Computed values

Within r2SCAN meta-GGA, FeCu3 in P-6m2 is found to have an absorption of a small sphere in water (400 to 700 nm) of 18 μm²/μm³ and an absorption of a small sphere in water (700 to 1350 nm) of 4.5 μm²/μm³.